LaGaSc2O6 (R3) | GGA-PBE | lowest optical phonon frequency at Γ (imaginary shown as negative) 112.2 1/cm